Ga4BAs5 (I-4m2), -2% uniaxial strain along [100] by GGA-PBEsol -> calculated E_g^dir 0.311 eV
LiSi2P3 (Imm2), +1.5% shear strain between [001] and [100] by HSE -> calculated E_g^dir 0.770 eV, strain energy 0.653 meV per atom, shear stress 0.722 GPa